DFT results

Task: estimate the r2SCAN result for Ca3LaO4 [C2/m].
Answer: formation enthalpy -3.1 eV/atom

Q: What does r2SCAN give for the (221) surface plane of cubic HgBa [Pm-3m]?
A: The work function φ is 2.4 eV.

Q: What does rev-vdW-DF2 give for orthorhombic TaTe3 [Cmcm]?
A: The formation enthalpy is -0.3 eV/atom.

Task: estimate the r2SCAN result for orthorhombic Bi4Ti3Ca [Fmmm].
Answer: formation enthalpy -0.5 eV/atom

Task: estimate the r2SCAN+rVV10 result for the (010) surface plane of olivine-type lithium nickel phosphate (remark: about 0.8 eV less on a face of like energy).
Answer: semilocal EA 3.21 eV and semilocal IP 6.17 eV

Task: estimate the r2SCAN+U result for Ba2MnTiO6 [R-3m].
Answer: compression modulus 140 GPa

Task: estimate the r2SCAN result for cubic Hf3ScO [Pm-3m].
Answer: magnetic moment per atom 0.0 Bohr magnetons per atom

Task: estimate the HSE06 result for orthorhombic perovskite yttrium indium oxide.
Answer: formation enthalpy -2.6 eV/atom

Q: What does r2SCAN give for orthorhombic AgY2Se [Cmcm]?
A: The theoretical density is 6.17 g/cm3, the energy above the convex hull of competing phases is -7 meV per atom, the cohesive energy per atom is 4.59 eV/atom and the DOS at the Fermi level is 0.50 per eV per atom.

Q: What does the study of a defect in DD-RSH-CAM (with r2SCAN+rVV10's lattice and size correction) give for interstitial O in monoclinic Ga2GeI8 [C2/m]?
A: The defect acceptor level above the VBM (DD-RSH-CAM) is 1.56 eV and the DD-RSH-CAM depth of the defect's deepest level from the nearer band edge is 1.56 eV.

Q: What does the study of a defect (r2SCAN, against HSE06's band edges, with one trapped carrier's self-interaction removed) give for an Al-for-Si substitution in 6H-silicon carbide?
A: The formation energy of the defect with the Fermi level at mid-gap, under growth conditions that favour it is 0.72 eV.

Task: estimate the r2SCAN+rVV10 result for tetragonal zinc aluminum telluride [I-4].
Answer: theoretical density 4.88 g/cm3, energy above the convex hull of competing phases -21 meV per atom and cohesive energy per atom 3.28 eV/atom
When it is measured, the density is 4.91 g/cm³ (chalcopyrite type, experimental density).

Task: estimate the r2SCAN result for pyrochlore Hf2Sm2O7.
Answer: formation enthalpy -3.8 eV/atom

Q: What does r2SCAN give for the neutral O vacancy in rhombohedral BiAlB2O6 [R-3]?
A: The change in net magnetic moment per vacancy is 0.00 μ_B.

Task: estimate the G0W0 with the Wannier-Mott model (from r2SCAN) result for cubic ordered ZnSe0.75S0.25 [P-43m] (remark: with the binding by the Wannier-Mott model).
Answer: calculated optical band gap (G0W0-BSE) 2.86 eV and lowest direct excitonic transition energy from G₀W₀ and the Bethe–Salpeter equation 2.86 eV

Q: What does RPA on RPBE's orbitals, for r2SCAN's lowest face give for cubic niobium monoxide [Pm-3m]?
A: The E_surf (RPA) is 1.80 J/m².

Task: estimate the r2SCAN result for the (111) surface plane of cubic Pd24Co7Sr [Pm-3m].
Answer: surface energy per unit area 1.4 J/m²

Q: What does r2SCAN give for the (301) surface plane of tetragonal Pt5Co4 [I4/mmm] (remark: on (301), O next to Co, H to Pt)?
A: The Ea(H2O* dissociation, r2SCAN) is 0.61 eV, the E_ads(dissociated H2O, adjacent fragments, r2SCAN) is -1.17 eV and the r²SCAN transition state energy for dissociative chemisorption of H2O is 0 eV.

Q: What does HSE06 with spin-orbit coupling give for tetragonal bismuth copper oxytelluride [P4/nmm]?
A: The Eg,dir − Eg (HSE06+SOC) is 0.10 eV and the SOC-induced band gap narrowing (HSE06) is 0.22 eV.

Task: estimate the HSE06 result for N-niobium pentoxide.
Answer: calculated Eg 3.2 eV
Measurements on Nb2O5 (phase not stated) find a band gap of 3.4 eV (n-type).

Task: estimate the r2SCAN+rVV10 result for hexagonal V3Ta2Ge [P63/mmc].
Answer: shear modulus μ 73 GPa and Young modulus 195 GPa

Task: estimate the r2SCAN+rVV10 result for the (100) surface plane of orthorhombic Nb3Sc2Si3 [Amm2].
Answer: surface energy per unit area 2.2 J/m²

Q: What does r2SCAN give for the (01-12) surface plane of rhombohedral Zn15Au2Nd2 [R-3m]?
A: The surface energy per unit area is 1.2 J/m².

Task: estimate the r2SCAN result for monoclinic HgP [C2/m].
Answer: volume per atom 25 Å³ per atom

Task: estimate the r2SCAN+rVV10 result for the (113) surface plane of orthorhombic MoTiB2 [Amm2].
Answer: surface energy per unit area 3.9 J/m²

Task: estimate the G₀W₀@r2SCAN (with r2SCAN's spin-orbit coupling added) result for orthorhombic GaZn2AsN4 [Pmn21].
Answer: calculated Eg^dir (G0W0+SOC) 2.99 eV and calculated offset of the smallest direct gap above the band gap in G0W0 with SOC 0.00 eV

Task: estimate the G0W0 with spin-orbit coupling result for orthorhombic Al2Ca5Sb6 [Pbam].
Answer: calculated Eg 0.8 eV
As measured, it has a band gap of 0.5 eV.

Q: What does r2SCAN give for the (11-1) surface plane of beta-hafnium molybdate [C2/c]?
A: The surface energy per unit area is 0.6 J/m².

Task: estimate the r2SCAN result for TiRh2Be [Fm-3m].
Answer: shear modulus μ 108 GPa and Young modulus 278 GPa

Q: What does r2SCAN+rVV10 give for Sc5Sb2Te2 [Cmce]?
A: The shear modulus μ is 38 GPa and the Young modulus is 98 GPa.

Q: What does HSE06 give for BaNb3O7N [Cm]?
A: The volume per atom is 15 Å³ per atom.

Q: What does r2SCAN+rVV10 give for NaHg2O2I [P6222]?
A: The magnetic moment per atom is 0.0 Bohr magnetons per atom.